We ran DFT (PBEsol) on Pb3HfSnO7 [I4mm, tetragonal] and found that its formation energy is -1.88 eV per atom. When HfTa2C3 [I4/mmm, tetragonal] (uniaxially strained by +1.6% along [100]) is calculated with WC, the calculated band gap is 0.00 eV.